First-principles data

Formula; Space group; Functional; Remark; Mixing energy relative to Cu2SnS3 and Cu2SnTe3 in the Cc structure [meV atom⁻¹]
Cu2SnTe2S; Cc; r²SCAN; -; 19.79
Cu4Sn2Te5S; P1; LDA; doubtful: it includes the strain energy of another functional's geometry; 9.181
Cu2SnTeS2; Cc; LDA; doubtful: it includes the strain energy of another functional's geometry; 8.763